ordered NbW0.5Mo0.5S4 (P-6m2, no. 187), ε_[11-20] = +1%, uniaxial | GFN1-xTB (tight binding) (remark: doubtful: it relaxed to a cell whose proportions differ from the given one's by over 8%) | V/N 17.0 Å3/atom
CuIInP (I2_12_12_1, no. 24) | revPBE | V/N 29.8 Å3/atom
TiTaMo6 (P4/mmm), at 6 GPa | PET-MAD-S 1.6 (machine-learned potential) | V/N 15.5 Å3/atom
CdMgSSe (Pmm2) | MACE-MPA-0 (machine-learned potential) | V/N 26.7 Å3/atom
Al3Ni2Pt (Fmm2, no. 42), ε_[100] = -1.2%, uniaxial | EAM (force field) | V/N 14.4 Å3/atom
Cr3Ge (Pm-3n) | DFT-r2SCAN | V/N 11.7 Å3/atom
Ag3Ni (Pnnm, no. 58) | DFT-PBE | V/N 16.1 Å3/atom
Be3HgS4 (Pm, no. 6), under 4.5 GPa | PET-MAD-S 1.6 (machine-learned potential) | V/N 16.1 Å3/atom
Br6Cs3Y (Fm-3m, no. 225), under 1.5 GPa | DFT-PBEsol | V/N 41.2 Å3/atom
HfMnV (Imma, no. 74) | DFT-PBE | V/N 15.2 Å3/atom
Ge7Si4Sn (Cm, no. 8) | GFN1-xTB (tight binding) | V/N 24.1 Å3/atom
LaLiO6Sn2 (Pmm2, no. 25) | MACE-MPA-0 (machine-learned potential) | V/N 13.6 Å3/atom